Calculated properties

When cubic In$_{3}$Ga (Fm$\bar{3}$m, cubic) is calculated with MS2 (remark: doubtful: the k-mesh, or the interpolation on it, may be too coarse), the density of states N(E) averaged over approximately E$_{F}$ ± 0.2 eV is 0.466 states/eV per atom and the ⟨v$_{F}$⟩ is 9.473 10⁵ m/s.
We ran DFT-PBE on monoclinic RuNi$_{3}$Ge$_{2}$Si$_{2}$ (Pm, monoclinic) (-3% isotropic strain within the (001) plane) and found that its density of states N(E) averaged over approximately E$_{F}$ ± 0.2 eV is 0.266 states/eV per atom, its total energy per atom referenced to zero strain is 20.91 meV per atom and its mean in-plane stress (negative in compression) is -8.508 GPa.
When Pt3Rh (Cmmm) is calculated with revPBE, the density of states N(E) averaged over approximately E$_{F}$ ± 0.2 eV is 1.820 states/eV per atom.
We ran DFT-PBE on a nanosheet of TaMoTe$_{4}$ (+1% in-plane biaxial strain) and found that its density of states N(E) averaged over approximately E$_{F}$ ± 0.2 eV is 0.733 states/eV per atom, its total energy per atom referenced to zero strain is 1.279 meV per atom and its mean in-plane 2D stress (positive = tensile) is 0.692 N/m.
We ran DFT (LDA) on trigonal WTaSe$_{2}$Te$_{2}$ (P3m1, trigonal) (under 4 GPa) and found that its density of states N(E) averaged over approximately E$_{F}$ ± 0.2 eV is 0.568 states/eV per atom.
When tetragonal Ba$_{2}$TaZrO$_{6}$ (P4/mmm, tetragonal) is calculated with DFT (r2SCAN), the density of states N(E) averaged over approximately E$_{F}$ ± 0.2 eV is 0.195 states/eV per atom.
When monoclinic PtVGeSi (Pm, monoclinic) is calculated with DFT-PBEsol, the density of states N(E) averaged over approximately E$_{F}$ ± 0.2 eV is 0.630 states/eV per atom.
We ran DFT-PBE on L12 FeNi3 (Pm-3m) (+2% biaxial strain in the (001) plane) and found that its density of states N(E) averaged over approximately E$_{F}$ ± 0.2 eV is 0.750 states/eV per atom, its spin polarization P close to the Fermi level is -58.77 % and its largest atomic spin magnetic moment is 2.885 μB. In the lab, unstrained FeNi3 (Cu3Au type (L1_2), Pm-3m) shows an ordered moment of 2.97 μB (for Fe, 298 K, neutron diffraction and magnetization).
When tetragonal Re$_{2}$AgGa (P4/mmm, tetragonal) is calculated with PBE+SOC, the density of states N(E) averaged over approximately E$_{F}$ ± 0.2 eV is 0.896 states/eV per atom and the ⟨v$_{F}$⟩ is 3.923 10⁵ m/s.
When hexagonal tin monocarbide (P$\bar{6}$m2, hexagonal) is calculated with DFT (LDA), the density of states N(E) averaged over approximately E$_{F}$ ± 0.2 eV is 0.453 states/eV per atom, the ⟨v$_{F}$⟩ is 8.344 10⁵ m/s and the relative energy E$_{rel}$ (reference: Imm2 structure) is 566.8 meV per atom.
When hexagonal WReS$_{2}$Se$_{2}$ (P$\bar{6}$m2, hexagonal) is calculated with r2SCAN+rVV10, the density of states N(E) averaged over approximately E$_{F}$ ± 0.2 eV is 0.373 states/eV per atom.
We ran DFT (LDA) on orthorhombic SrHfPt$_{2}$ (Amm2, orthorhombic) and found that its density of states N(E) averaged over approximately E$_{F}$ ± 0.2 eV is 0.513 states/eV per atom and its ⟨v$_{F}$⟩ is 4.626 10⁵ m/s.